Compound & Symmetry & Method & Valence spin splitting [meV] & Valence spin splitting coefficient α [eV Å] & Conduction spin splitting [meV] & Conduction spin splitting coefficient α [eV Å] \\
\hline
Rb2NaAuF6 & I4/m & r2SCAN+SOC & 0.00 & 0.00 & 0.00 & 0.00 \\
C24H26N4O14 & P-1, no. 2 & r2SCAN+SOC & 0.00 & 0.00 & 0.00 & 0.00 \\